Computed values

| Crystal | Space group | System | Theory | Remark | Result |
|---|---|---|---|---|---|
| BaHBrCl | Pm | pressurized to 2 GPa | HISS+SOC | - | cell volume per atom 25.3 Å^3/atom |
| Pt2CuGe (platinum copper germanide) | Cmmm | - | r²SCAN | - | cell volume per atom 14.3 Å^3/atom |
| Cu2Hg2Ga2TeS5 | P1 | - | PET-OMAD-S (machine-learned potential) | - | enthalpy of formation -0.39 eV/atom |
| Li2CdI4 (lithium cadmium iodide) | C2/m | - | r²SCAN | - | cell volume per atom 34.5 Å^3/atom |
| LaGa2Cu3O6 (lanthanum gallium copper oxide) | C2/m | - | r²SCAN | - | conduction-band effective mass 0.54 mₑ |
| NbAuB (niobium gold boride) | P-62m | - | PBEsol+DMFT | - | theoretical bandgap energy 0.00 eV |
| FrRbSe4 (francium rubidium selenide) | C2/m | - | r²SCAN | doubtful: it relaxed to a cell whose proportions differ from the given one's by over 8% | enthalpy of formation -0.72 eV/atom |
| BaAlAu2Ga | I-4m2 | - | r²SCAN | - | c-axis resistivity–mean free path product 23.13 10⁻¹⁶ Ω m² |
| Ir-Ga-Al compound Ir3Ga2Al | P4/mmm | - | MACE-MPA-0 (machine-learned potential) | - | Hill-averaged shear modulus GH 67.16 GPa; E_Hill 185.0 GPa; elastic stiffness constant C11 308.2 GPa; elastic stiffness constant C12 223.4 GPa; elastic stiffness constant C13 222.5 GPa; elastic stiffness constant C33 304.4 GPa |
| Hf-Pd compound Hf3Pd | P4/mmm | - | PET-OMat-S (machine-learned potential) | - | elastic stiffness constant C44 65.59 GPa; Poisson's ratio νH in the Hill approximation 0.328; isotropic aggregate VP 3.729 km/s; transverse elastic wave velocity in the polycrystal 1.886 km/s; Debye temperature derived from elastic moduli 231.4 K |
| Sr2Pd2Ag | C2/m | - | r2SCAN+rVV10 | - | density of electronic states g(E) within roughly 0.4 eV on either side of the Fermi level 0.343 states/eV per atom |
| Sb2SSe2 | Pnnm | - | MACE-MPA-0 (machine-learned potential) | - | cell volume per atom 29.8 Å^3/atom |
| RhPtGe (rhodium platinum germanide) | F-43m | - | PBEsol | - | enthalpy of formation -0.47 eV/atom |
| RuGe2Al6 | P-62m | - | PET-OMat-S (machine-learned potential) | - | elastic stiffness constant C44 18.19 GPa; Poisson's ratio νH in the Hill approximation 0.382; isotropic aggregate VP 4.942 km/s; transverse elastic wave velocity in the polycrystal 2.163 km/s; Debye temperature derived from elastic moduli 284.4 K |
| Hf2NSe | P63/mmc | - | HSE06 | doubtful: it includes the strain energy of another functional's geometry | enthalpy of formation -1.39 eV/atom |
| Mg-Sc-Cu compound Mg2Sc2Cu3 | R-3m | - | r²SCAN | - | enthalpy of formation -0.15 eV/atom |
| MgHgZnSe3 (magnesium mercury zinc selenide) | Cm | - | PBEsol | - | transverse elastic wave velocity in the polycrystal 1.769 km/s; Debye temperature derived from elastic moduli 200.8 K |
| Na2AgCl3 | Immm | +1% biaxial strain in the (001) plane | PBE0 | - | cell volume per atom 22.5 Å^3/atom |
| Ta-V-Ir compound TaVIr2 | I-4m2 | at the lattice parameters of TaCoIr2 | r2SCAN+rVV10 | - | density of electronic states g(E) within roughly 0.2 eV on either side of the Fermi level 0.780 states/eV per atom; mean Fermi speed 3.554 10⁵ m/s |
| Na2PbHgCl6 (sodium lead mercury chloride) | R3 | - | r²SCAN | - | min. optical phonon freq. at Γ (imag. as negative) 51.27 1/cm; average high-frequency dielectric constant 3.513; zero-frequency electronic refractive index (directional average) 1.874; ne − no 0.008 |
| Ca3TaO4 | P2/c | - | r²SCAN | - | min. optical phonon freq. at Γ (imag. as negative) -94.39 1/cm |
| WTiCN | R3m | pressurized to 7.5 GPa | rSCAN | - | cell volume per atom 9.8 Å^3/atom |
| K2Ag2ZrSe4 (potassium silver zirconium selenide) | C2/m | - | MACE-MPA-0+D3(BJ) (machine-learned potential) | - | enthalpy of formation -0.97 eV/atom |
| LaPtGe2Si | I4mm | at the lattice parameters of LaNiGe2Si | r²SCAN | - | density of electronic states g(E) within roughly 0.2 eV on either side of the Fermi level 0.245 states/eV per atom; polarization-averaged intraband plasma energy 4.880 eV; in-plane Drude plasma frequency 5.567 eV; c-axis Drude plasma frequency 3.076 eV; mean ρ0 × λ over crystal directions 17.97 10⁻¹⁶ Ω m²; bulk resistivity × MFP, basal plane 14.14 10⁻¹⁶ Ω m² |
| LaSnN (lanthanum tin nitride) | P4/nmm | - | HISS+SOC | - | min. optical phonon freq. at Γ (imag. as negative) 17.53 1/cm |
| MgCuZn2Se4 (magnesium copper zinc selenide) | I-42m | at the lattice parameters of MgAgZn2Se4 | r²SCAN | - | min. optical phonon freq. at Γ (imag. as negative) 77.12 1/cm |
| K2YO6I | Fm-3m | - | PBEsol | - | min. optical phonon freq. at Γ (imag. as negative) 101.6 1/cm; average high-frequency dielectric constant 3.723; zero-frequency electronic refractive index (directional average) 1.929; ne − no 0.000 |
| Rb2HfCl6 | R-3 | - | MACE-MPA-0 (machine-learned potential) | - | cell volume per atom 31.8 Å^3/atom |
| dicobalt silicide (Co2Si) | Fm-3m | - | WC | - | density of electronic states g(E) within roughly 0.2 eV on either side of the Fermi level 1.512 states/eV per atom; mean Fermi speed 2.906 10⁵ m/s; spin polarization P close to the Fermi level -24.47 %; largest single-site spin moment (m_max) 0.171 μ_B |
| ScAlCO | P63mc | -1.6% uniaxial strain along [1-100] | DD-RSH-CAM | - | theoretical bandgap energy 2.31 eV |
| L-Mg2NF | - | -2% (110) biaxial strain | PBEsol | - | elastic strain energy 7.457 meV per atom; average of the two in-plane principal stresses (tension taken as positive) -5.257 GPa |
| BaRhAsO6 | P312 | - | HISS | - | cell volume per atom 13.9 Å^3/atom |